Calculated properties

Crystal; Space group; Case; Method; Remark; Result
CuAu-ordered GaAs0.5P0.5(210) surface; -; -; r2SCAN+rVV10; -; surface formation energy 1.13 J m⁻²
Mo3B4; Immm, orthorhombic; -; DFT-r2SCAN; -; volume 9.6 A^3/atom
(NH4)2NaInF6; Fm-3m; (210) surface; DFT-r2SCAN; -; valence band maximum below the vacuum level 8.28 eV
Gd3N2Se; P-3m1, trigonal; -; DFT-r2SCAN; -; E_form -1.84 eV/atom
BiScO4(010) surface; Cmmm, orthorhombic; -; DFT-r2SCAN; -; surface formation energy 0.70 J m⁻²
AgAlTe2; I-42d; -; r2SCAN+rVV10; -; ΔE for the lowest-energy site swap of two unlike atoms 1.33 eV
Bi4Ta2O11; P-1; -; derived from a search for surface states (r2SCAN); -; fraction of the bulk semilocal band gap retained at the surface 100 %
Mg31ReC48; Cm; -; DFT-r2SCAN; -; E_form 0.15 eV/atom
NaNdPt4; F-43m, cubic; -; r2SCAN+rVV10; -; "mass density 14.34 g cm⁻³; formation energy ΔEcp relative to the most competing phases -50 meV per atom; N(EF) 0.78 per eV per atom"
magnesium bromide; R-3m, rhombohedral; -; r2SCAN+rVV10; -; "modulus of rigidity 12 GPa; Young's modulus of elasticity 31 GPa"
CdGa2Cl8(110) surface; Pc, monoclinic; -; r2SCAN+rVV10; perhaps lowered by a distortion; surface formation energy 0.19 J m⁻²
Cd7Ga; P-6m2; -; DFT-r2SCAN; -; "particle elongation (Gibbs–Wulff construction) 1; flatness of the equilibrium crystal shape 1.6; weighted surface energy γ̄ (Wulff shape) 0.39 J m⁻²; E_form (5 nm NP) 0.122 eV/atom; A({0001})/A_total from the Wulff construction 38.5 %"